Simulation summary

formula & theory & remark & result \\
\hline
amorphous InGaZnO4 (cooled at 3 K/ps) & r²SCAN & a learned potential made the glass; not checked against measurements & mean m*e (electron effective mass) 0.235 mₑ \\
amorphous indium-gallium oxide with a cation ratio of In:Ga = 1:2 & TASK & a learned potential made the glass; not checked against measurements & mean m*e (electron effective mass) 0.305 mₑ \\
amorphous In-Ge oxide (In:Ge = 5:1) & TASK & a learned potential made the glass; not checked against measurements & mean m*e (electron effective mass) 0.261 mₑ \\
amorphous indium-gallium oxide with a cation ratio of In:Ga = 2:1 & r²SCAN & a learned potential made the glass; not checked against measurements & mean m*e (electron effective mass) 0.214 mₑ \\
amorphous indium tin zinc oxide with In:Sn:Zn = 3:1:2 & r²SCAN & a learned potential made the glass; not checked against measurements & mean m*e (electron effective mass) 0.201 mₑ; electronic dielectric constant ε∞ 4.46; density 6.55 g/cm³ \\
amorphous gallium-zinc oxide with a cation ratio of Ga:Zn = 2:1 & r²SCAN & a learned potential made the glass; not checked against measurements & mean m*e (electron effective mass) 0.282 mₑ \\